Calculated properties

We ran DFT-r2SCAN on missing oxygen atom in amorphous In-Ga-Zn oxide with In, Ga and Zn in the atomic ratio 3:1:1 (EF at CBM, ½O2 as reference state, 168-atom structure no. 5) (remark: a learned potential made the glass; not checked against measurements; corrected for the glass's own relaxation) and found that its lowest formation energy plus long-range migration barrier (charge +2) is 2.80 eV.
We ran ωB97M-V/SMD//B3LYP-D4 on the breaking of the silicon-silicon bond in SiH(SiH3)(OH)-SiH3 (a molecular model of silicon) by the OH⁻ ion in water (3 additional explicit water molecules, 1 M etchant, associative mechanism) (remark: this method missed its lab check) and found that its gas-phase electronic part of the Gibbs energy barrier at 25 °C is 29.9 kJ/mol, its continuum solvation part of the Gibbs energy barrier at 25 °C is 6.7 kJ/mol, its zero-point part of the Gibbs energy barrier at 25 °C is 2.5 kJ/mol, its thermal enthalpy part of the Gibbs energy barrier at 25 °C is -5.5 kJ/mol and its entropic (-TΔS) part of the Gibbs energy barrier at 25 °C is 15.3 kJ/mol.
We ran ωB97M-V//r2SCAN+rVV10 on ClF3 on Si0.5Ge0.5(100)-(2×1):H, one H on every dimer atom (undissociated, 0.82 molecules/nm²) (remark: not checked against measurements; one random arrangement of the alloy; at best metastable, as a reacted form is lower in r2SCAN+rVV10) and found that its adsorption energy (negative if bound) is 0.09 eV.
When gaseous AsS2⁻ (singlet, anion of: arsenic disulfide) is calculated with ωB97X-D3(BJ), the Hirshfeld charge on the As atom is 0.01 e and the Hirshfeld charge on each S atom is -0.50 e.